Calculated properties

r2SCAN+rVV10 predicts that Rb$_2$HgCdCl$_6$ (I4/m, No. 87) has an electric field gradient (EFG) V$_{zz}$ at mercury nuclei of 12.0 ×10²¹ V/m² and an EFG asymmetry parameter η at the Hg site of 0.01. r²SCAN predicts that PtAu$_2$Zn (P4/mmm, No. 123) has an electric field gradient (EFG) V$_{zz}$ at platinum nuclei of -12.5 ×10²¹ V/m², an EFG asymmetry parameter η at the Pt site of 0.00, an electric field gradient (EFG) V$_{zz}$ at gold nuclei of 14.1 ×10²¹ V/m², an EFG asymmetry parameter η at the Au site of 0.95, an Au NQCC (absolute value) of 186 MHz and a highest nuclear quadrupole resonance frequency of gold of 106 MHz. r²SCAN predicts that Ta$_2$CoAu (P4mm, No. 99) has an electric field gradient (EFG) V$_{zz}$ at gold nuclei of -5.42 ×10²¹ V/m² and an EFG asymmetry parameter η at the Au site of 0.00. r²SCAN gives Ca2PtGe (P21/m) an electric field gradient (EFG) V$_{zz}$ at platinum nuclei of -46.1 ×10²¹ V/m², an EFG asymmetry parameter η at the Pt site of 0.11 and an EFG asymmetry parameter η at the Ge site of 0.80. r²SCAN predicts that Pt3AuZn2 (P4/mmm) has an electric field gradient (EFG) V$_{zz}$ at gold nuclei of -2.19 ×10²¹ V/m², an EFG asymmetry parameter η at the Au site of 0.00, an Au NQCC (absolute value) of 28.9 MHz and a highest nuclear quadrupole resonance frequency of gold of 14.5 MHz. r²SCAN gives BaIr4Ge6 (I-42m) an electric field gradient (EFG) V$_{zz}$ at iridium nuclei of 12.9 ×10²¹ V/m² and an EFG asymmetry parameter η at the Ir site of 0.29. r²SCAN gives HfPd$_2$Pt (I4/mmm, No. 139) an electric field gradient (EFG) V$_{zz}$ at platinum nuclei of -31.2 ×10²¹ V/m² and an EFG asymmetry parameter η at the Pt site of 0.00. r²SCAN predicts that Pd$_2$PtAl$_2$ (Cmc2$_1$, No. 36) has an electric field gradient (EFG) V$_{zz}$ at platinum nuclei of 9.24 ×10²¹ V/m² and an EFG asymmetry parameter η at the Pt site of 0.62. r²SCAN gives V$_2$IrGe (P2$_1$/m, No. 11) an electric field gradient (EFG) V$_{zz}$ at iridium nuclei of -11.9 ×10²¹ V/m², an EFG asymmetry parameter η at the Ir site of 0.04, an Ir NQCC (absolute value) of 234 MHz and a highest nuclear quadrupole resonance frequency of iridium of 117 MHz. r²SCAN gives Ca$_2$AuGa$_2$ (C2/m, No. 12) an electric field gradient (EFG) V$_{zz}$ at gold nuclei of 19.1 ×10²¹ V/m², an EFG asymmetry parameter η at the Au site of 0.39, an Au NQCC (absolute value) of 252 MHz and a highest nuclear quadrupole resonance frequency of gold of 129 MHz. r²SCAN predicts that BaAu$_4$As$_3$ (P4/mmm, No. 123) has an electric field gradient (EFG) V$_{zz}$ at gold nuclei of -6.07 ×10²¹ V/m² and an EFG asymmetry parameter η at the Au site of 0.58. r²SCAN gives La$_6$AuZn$_5$ (Immm, No. 71) an electric field gradient (EFG) V$_{zz}$ at gold nuclei of 4.46 ×10²¹ V/m², an EFG asymmetry parameter η at the Au site of 0.70, an Au NQCC (absolute value) of 59.0 MHz and a highest nuclear quadrupole resonance frequency of gold of 31.8 MHz. r2SCAN+rVV10 gives IrHCl4 (C2/c) an electric field gradient (EFG) V$_{zz}$ at iridium nuclei of 5.70 ×10²¹ V/m², an EFG asymmetry parameter η at the Ir site of 0.15, an Ir NQCC (absolute value) of 112 MHz and a highest nuclear quadrupole resonance frequency of iridium of 56.5 MHz. r²SCAN gives Pt$_2$InSb (P$\bar{6}$m2, No. 187) an electric field gradient (EFG) V$_{zz}$ at platinum nuclei of -21.4 ×10²¹ V/m² and an EFG asymmetry parameter η at the Pt site of 0.00. r²SCAN predicts that Eu$_5$Pt$_2$ (C2/c, No. 15) has an electric field gradient (EFG) V$_{zz}$ at platinum nuclei of 8.91 ×10²¹ V/m² and an EFG asymmetry parameter η at the Pt site of 0.76. r²SCAN predicts that Ag$_2$AuGe (C2/c, No. 15) has an electric field gradient (EFG) V$_{zz}$ at gold nuclei of 15.7 ×10²¹ V/m², an EFG asymmetry parameter η at the Au site of 0.01, an Au NQCC (absolute value) of 208 MHz and a highest nuclear quadrupole resonance frequency of gold of 104 MHz.